r²SCAN gives thorium monosilicide (space group P63/mmc, no. 194) (uniaxially strained by +1.5% along [0001]) a density of states within about 0.2 eV of the Fermi energy of 0.177 states/eV per atom, a mean Fermi velocity ⟨vF⟩ of 3.422 10⁵ m/s, an E_strained − E_unstrained of 4.117 meV per atom and a σ (uniaxial, tension positive) of 2.570 GPa.

optB88-vdW gives Pd2LaGe2 (space group I4/mmm, no. 139) (uniaxially strained by -4.5% along [001]) a density of states within about 0.2 eV of the Fermi energy of 0.482 states/eV per atom, an E_strained − E_unstrained of 9.869 meV per atom and a σ (uniaxial, tension positive) of -3.529 GPa.

PW91 gives HfZrN2 (space group C2/m) a density of states within about 0.2 eV of the Fermi energy of 0.317 states/eV per atom.

When NiSi (Pnma) is measured, the Young's modulus is 132 GPa (average for polycrystalline thin film). GGA-PBEsol predicts that nickel monosilicide (space group P63/mmc, no. 194) has a density of states within about 0.2 eV of the Fermi energy of 0.422 states/eV per atom, a mean Fermi velocity ⟨vF⟩ of 7.226 10⁵ m/s, a GH of 48.30 GPa, a Young's modulus (Voigt–Reuss–Hill average) of 133.1 GPa, a total energy with respect to the Pmmn structure of 63.32 meV per atom and a Poisson's ratio (Voigt–Reuss–Hill average) of 0.378.

WC gives rhombohedral lanthanum orthoferrite (NSP calculation) a density of states within about 0.2 eV of the Fermi energy of 1.220 states/eV per atom.

MS2 gives MoFeB (space group P-62m) (on the lattice of NbFeB) a density of states within about 0.2 eV of the Fermi energy of 0.400 states/eV per atom and a spin polarization around the Fermi energy of 10.05 %.

r²SCAN gives WZrN2 (space group Pmma) a density of states within about 0.2 eV of the Fermi energy of 0.277 states/eV per atom.

GGA-PBEsol predicts that KCdI3 (space group Pm-3m) has a density of states within about 0.2 eV of the Fermi energy of 0.331 states/eV per atom.